DFT results

Q: What does G0W0 with spin-orbit coupling give for Bi2Ti3As2O12 (R3)?
A: The calculated band gap is 3.79 eV.